formula & space group & theory & remark & ΔE$_f$ [eV per atom] \\
\hline
CuAgZnSnS$_4$ & P2$_1$ & PBEsol+D3 & doubtful: it includes the strain energy of another functional's geometry & -0.4 \\
CoNiPtSi3 & Pm & HSE06 hybrid DFT & doubtful: it includes the strain energy of another functional's geometry & -0.5 \\
Ba-Sr-Ag compound Ba$_3$SrAg & Pm$\bar{3}$m & TM & doubtful: it includes the strain energy of another functional's geometry & 0.0 \\
Ti$_2$Pt$_2$GeSi & R3m & SCAN+rVV10 & doubtful: it includes the strain energy of another functional's geometry & -1.2 \\
Nb-Ag-Hg compound Nb$_6$Ag$_3$Hg & Amm2 & HSE06 hybrid DFT & - & 0.1 \\
vanadium molybdenum germanide VMoGe$_4$ & Cmme & AM05 & doubtful: it includes the strain energy of another functional's geometry & -0.2 \\
lead cadmium tin selenide Pb$_2$Cd$_2$SnSe$_5$ & R$\bar{3}$m & PET-OMAD-S (machine-learned potential) & - & -0.5 \\
La$_4$SbSe$_2$S & Imma & DFT-LDA & doubtful: it includes the strain energy of another functional's geometry & -1.9 \\
Ba-Sr-Zn compound Ba$_2$SrZn & P4mm & r2SCAN meta-GGA & - & -0.1 \\
double perovskite Ca$_2$ScOsO$_6$ & - & DFT (PBEsol) & not the ground state & -2.6 \\
copper tin bismuth telluride CuSnBiTe$_3$ & P2$_1$/m & r²SCAN+SOC & doubtful: it includes the strain energy of another functional's geometry & -0.1 \\
Mg-Hf-Pt-Bi compound MgHfPt$_2$Bi$_2$ & I$\bar{4}$2d & PET-OMat-S (machine-learned potential) & - & -0.6 \\